Simulation summary

At the r²SCAN+D3(BJ) level, monoclinic Lu3ScC2F4 in Cm (remark: doubtful: it includes the strain energy of another functional's geometry) shows an enthalpy of formation of -2.67 eV atom⁻¹.